Calculated properties

Formula, Theory, Remark, Result
"YNiBi(110) on top of Y2SiO5(20-1), fit 2", r²SCAN+rVV10, -, work of interfacial separation 1.11 J m-2; shortest distance across the interface 2.05 Å; interface dipole 1.23 eV
hexagonal C(0001) on top of XeF3(10-1), r²SCAN+rVV10, this method failed a lab check: work of separation, work of interfacial separation 0.171 J m-2